Calculated properties

With r²SCAN, we obtain for LaZrGa₃ intermetallic (No. 63) a nearest neighbours (Ga–Ga) of 2.42 Å, a nearest neighbours (Zr–Ga) of 2.77 Å and a nearest neighbours (La–Ga) of 3.19 Å.
Calculations on the potassium beryllium chloride K₃BeCl₅ (No. 140) with r2SCAN+rVV10 yield a nearest neighbours (Be–Cl) of 2.02 Å and a nearest neighbours (K–Cl) of 3.10 Å.
Calculations on the strontium lanthanum hafnium oxide SrLa₂HfO₆ (No. 146) with r²SCAN yield a nearest neighbours (Hf–O) of 2.08 Å, a nearest neighbours (La–O) of 2.34 Å and a nearest neighbours (Sr–O) of 2.42 Å.
Calculations on BaAc2H8 (Immm) with r²SCAN yield a nearest neighbours (H–H) of 2.44 Å, a nearest neighbours (Ac–H) of 2.50 Å and a nearest neighbours (Ba–H) of 2.62 Å.